Computed values

At the BEEF-vdW against the same mixture relaxed again level, InSb2Se (P4/mmm) (compare: mixture) (remark: relaxed again to a volume 8% larger than its try's) shows an energy in BEEF-vdW above the mixture of its competing phases of 127 meV per atom. According to r2SCAN, Sc$_{7}$Al$_{8}$WF$_{48}$ (R$\bar{3}$) has a bulk modulus of 28 GPa. According to r2SCAN, the (100) surface of Cu13Ge2 (C2/m) has a surface energy of 1.4 J/m2. At the HSE06+D3 level, Ag$_{2}$BeSiTe$_{4}$ (I$\bar{4}$2m) shows a calculated band gap of 0.9 eV. At the a learned potential, on slabs that it relaxed and DFT didn't level, Ge$_{2}$SbTe$_{4}$ (C2/m) shows a mean surface energy of the equilibrium shape, from slabs that a learned potential relaxed and DFT didn't of 0.33 J/m², a share of the equilibrium shape on its main form of face, from slabs that a learned potential relaxed and DFT didn't of 28 %, a flatness of the equilibrium shape, from slabs that a learned potential relaxed and DFT didn't of 1.273, an elongation of the equilibrium shape, from slabs that a learned potential relaxed and DFT didn't of 1.06 and a sphericity of the equilibrium shape, from slabs that a learned potential relaxed and DFT didn't of 0.92. According to r2SCAN, HfNi$_{4}$P$_{2}$ (P4$_{2}$/mnm) has a shear modulus of 86 GPa and a Young's modulus of 228 GPa. According to r2SCAN, spinel CuCr$_{2}$Te$_{4}$ has a bulk modulus of 61 GPa. At the r2SCAN level, HfTi6Mn2 (C2/m) shows a surface energy of the lowest termination of the easiest face of 1.92 J/m² and a work function of the lowest termination of the easiest face of 3.62 eV.